formula  space group  case  functional  result  experiment
Cs3NaAu3  C2/m  neutral Na vacancy  r2SCAN  net moment change per monovacancy (ΔM_vac) 0.00 μB  -
Ni3Sn-type GdAl3  -  -  r2SCAN  ρ 4.97 g/cc; formation energy with respect to competing phases -22 meV per atom; cohesive energy per atom 4.15 eV atom⁻¹; DOS(E_F) 0.31 per eV per atom  density 4.96 g/cm³ (hexagonal)
KSc3Se4  P63/mmc, #194  -  r²SCAN+rVV10  elongation of the equilibrium morphology 1; flatness of the equilibrium crystal shape 1.21; fraction of the Wulff shape covered by the predominant {hkl} family 26 %; weighted surface energy of the Wulff shape 0.782 J/m²; formation energy of a 5 nm nanoparticle -1.720 eV atom⁻¹; particle sphericity from the Wulff construction 0.95  -
OsSn  P213, #198  -  r2SCAN  ρ 14.74 g/cc; formation energy with respect to competing phases 457 meV per atom; cohesive energy per atom 5.23 eV atom⁻¹  -